Simulation summary

formula & space group & theory & bulk modulus [GPa] \\
\hline
Ba$_{2}$SrCdFe$_{2}$O$_{6}$ & C2/m & SevenNet-l3i5 (machine-learned potential) & 78 \\
MnCo$_{2}$Ni & Pmm2 & MEAM (force field) & 188 \\
Fe$_{3}$Sn & Fm-3m & DFT (PBEsol) & 172 \\
In$_{2}$Ga$_{4}$As$_{3}$P$_{3}$ & Cm & SevenNet-l3i5 (machine-learned potential) & 60 \\